{"compound": "amorphous InGaZnO4 of low density (4.75 g/cm³)", "system": "In atom (bonded to 5 O; 3.55 Å from the defect) at an O vacancy (charge 0; the missing O was bonded to 2 In, 1 Ga and 1 Zn; nearest metals Zn at 1.8 Å, Ga at 1.9 Å, In at 2.6 Å, In at 2.6 Å and Ga at 3.3 Å)", "method": "LAK on r²SCAN geometries", "remark": "such values missed their lab check, which had only other elements; a learned potential made the glass", "quadrupole coupling C_Q of ¹¹⁵In [MHz]": 97}
{"compound": "F-doped Σ7 (21-30)[0001] symmetric tilt grain boundary of hcp Ru", "system": "most stable site, solute coverage of 1 atom per 0.61 nm²", "method": "r2SCAN", "shortest F-Ru distance from the solute [Å]": 2.06, "Bader charge of the F solute [e]": -0.72, "Hirshfeld magnetic moment of the F solute [μB]": 0.00, "Voronoi volume of the F solute [Å³]": 13.8}
{"compound": "amorphous SiO2 with 4.1 OH/nm²", "system": "reaction Ru(tmm)(CO)3 → Ru(tmm)(CO)2* + CO (Ru(tmm)(CO)3 = tricarbonyl(trimethylenemethane)ruthenium) at a full inhibitor layer of benzotriazole (bound by benzotriazole + OH* → C6H4N3* + H2O; 2.1 per nm²), less one molecule per cell,, at a gas pressure of 10 Pa, in a 1.45 nm² simulation cell", "method": "transition-state theory on ωB97M-V//r²SCAN+rVV10", "remark": "not checked against measurements; a lower path may exist; from a constrained structure, not a true saddle; one patch of a glass that a learned potential made; the reference layer relaxed to a lower form; the slab has a lower form; with estimated vibrations", "log10 of the net rate per site in s⁻¹, ignoring competing reactions (150 °C)": -17.0, "log10 of the net rate per site in s⁻¹, ignoring competing reactions (250 °C)": -14.1, "log10 of the net rate per site in s⁻¹, ignoring competing reactions (350 °C)": -12.1}
{"compound": "the reaction MoCl4* → MoCl3* + Cl* on Mo(110) precovered with 10.7 O per nm²", "system": "1.12 nm² cell", "method": "r²SCAN+rVV10//rev-vdW-DF2", "remark": "the same calculation in rev-vdW-DF2 missed its lab check on clean surfaces' barriers; the layer has a lower arrangement that the search missed", "energy of the transition state relative to the gas-phase reactant [eV]": -2.95, "energy of the transition state less that on the clean surface, both relative to the gas [eV]": 2.78}
{"compound": "monoclinic HfO2", "space_group": "P21/c", "system": "Cu on Hf's site, net spin 1 μB at charge 0 and 2 μB at charge -1, in a metastable form at charge 0", "method": "DD-r²SCAN", "remark": "the same atoms are lower as another defect; may be a broken-symmetry spin state; the spin is unsure; the host also self-traps holes; such values missed their lab check", "vertical photoionization energy (hole release from charge 0) [eV]": 2.40}